Within harmonic transition-state theory on r²SCAN+rVV10//rev-vdW-DF2, Ni(iPr-amd)2* → Ni(CH₃CH(CH₂)NC(CH₃)NCH(CH₃)CH₃)(iPr-amd)* + H* on Al/Ni-terminated NiAl(110) with 2.4 CH₃ per nm² preadsorbed (1.64 nm² cell, iPr-amd: N,N'-diisopropylacetamidinate) (remark: the same calculation in rev-vdW-DF2 missed its lab check on clean surfaces' barriers; any barrier to entering the layer is left out; DFT didn't follow the whole path; may be too fast, as any rise to the separated fragments isn't counted) is found to have a log10 of the unblocked reaction probability per gas-surface encounter at 300 °C (no blocking by the layer) of 0.0.
the decomposition of IrF₆* to IrF₅* + F* over Al/Ir-terminated IrAl(110) in the presence of coadsorbed CH₃CH(CH₂)CH₃ (2.9 nm⁻²) (in-plane cell area 1.02 nm²) was studied in harmonic transition-state theory on RPBE//rev-vdW-DF2 (remark: any barrier to entering the layer is left out; may be too fast, as any rise to the separated fragments isn't counted), where its log10 of the unblocked reaction probability per gas-surface encounter at 300 °C (no blocking by the layer) equals 0.0.
Within harmonic transition-state theory on RPBE//rev-vdW-DF2, the reaction Co(CH2CHCH2)(CO)3* → Co(CO)3* + CH2CHCH2* on Si-terminated CoSi2(111) precovered with 5.4 CH3 per nm² (1.49 nm² cell) (remark: the barrier may be far too high, as the path may not begin at the reactant's lowest pose; the surface itself rearranges; a lower path may have been missed; may be too fast, as any rise to the separated fragments isn't counted) is found to have a log10 of the unblocked reaction probability per gas-surface encounter at 300 °C (no blocking by the layer) of -19.2.
the reaction CO* → C* + O* on Al/Co-terminated CoAl(110) precovered with 6.6 AlCl per nm² (0.91 nm² cell) was studied in harmonic transition-state theory on rev-vdW-DF2 (remark: this method missed its lab check on clean surfaces' barriers; any barrier to entering the layer is left out), where its log10 of the unblocked reaction probability per gas-surface encounter at 300 °C (no blocking by the layer) equals -3.6.
Within harmonic transition-state theory on rev-vdW-DF2, the reaction Ru(cymene)(tmm)* → Ru(cyclo[C(C(CH3)2)CHCHC(CH3)CHCH])(tmm)* + H* on Ru(0001) precovered with 7.5 CO per nm² (1.59 nm² cell, cymene: p-cymene, tmm: trimethylenemethane) (remark: this method missed its lab check on clean surfaces' barriers; the barrier may be far too high, as the path may not begin at the reactant's lowest pose; any barrier to entering the layer is left out; may be too fast, as any rise to the separated fragments isn't counted) is found to have a log10 of the unblocked reaction probability per gas-surface encounter at 300 °C (no blocking by the layer) of 0.0.
the surface reaction N₂H₄(ads) → 2 NH₂(ads) on Mo(110) with 2.3 preadsorbed acetylacetonate ligands per nm² (1.75 nm² cell, acac: acetylacetonate) was studied in harmonic transition-state theory on optB88-vdW//rev-vdW-DF2 (remark: the same calculation in rev-vdW-DF2 missed its lab check on clean surfaces' barriers; the layer has a lower arrangement that the search missed; any barrier to entering the layer is left out), where its log10 of the unblocked reaction probability per gas-surface encounter at 300 °C (no blocking by the layer) equals 0.0.
the reaction Mo(C6H6)2* → Mo(C6H6)* + C6H6* on Si-terminated tetragonal MoSi2(112) precovered with 1.2 C6H6 per nm² (1.65 nm² cell) was studied in harmonic transition-state theory on optB88-vdW//rev-vdW-DF2 (remark: the same calculation in rev-vdW-DF2 missed its lab check on clean surfaces' barriers; the path may rise further; any barrier to entering the layer is left out; only an estimate, as no saddle converged; may be too fast, as any rise to the separated fragments isn't counted), where its log10 of the unblocked reaction probability per gas-surface encounter at 300 °C (no blocking by the layer) equals 0.0.
NiCl₂(ads) → NiCl(ads) + Cl(ads) on NiSi₂(111) (Si termination, I precoverage 6.1 nm⁻²) (in-plane cell area 1.15 nm²) was studied in harmonic transition-state theory on optB88-vdW//rev-vdW-DF2 (remark: the same calculation in rev-vdW-DF2 missed its lab check on clean surfaces' barriers; any barrier to entering the layer is left out; further bonds break past the saddle), where its log10 of the unblocked reaction probability per gas-surface encounter at 300 °C (no blocking by the layer) equals 0.0.